Simulation summary

Compound	Space group	System	Functional	Result
tetragonal copper monoxide	P4$_2$/mmc, No. 131	(101) surface plane, thickness t = 7.7 Å	PBE+U	electronic density of states near the Fermi level (within about 0.2 eV) 0.632 states/eV per atom
hexagonal HfZr$_3$	P$\bar{6}$m2, No. 187	(11$\bar{2}$0) surface plane, thickness t = 7.9 Å	DFT (PBEsol)	electronic density of states near the Fermi level (within about 0.2 eV) 1.028 states/eV per atom
cubic elemental potassium	Im$\bar{3}$m, No. 229	-	DFT (PBE)	electronic density of states near the Fermi level (within about 0.2 eV) 0.751 states/eV per atom; mean magnitude of the group velocity on the Fermi surface 8.257 10⁵ m/s
CsCl-type nickel monoaluminide	-	(110) surface plane, thickness t = 4.1 Å	DFT (PBE)	electronic density of states near the Fermi level (within about 0.2 eV) 0.733 states/eV per atom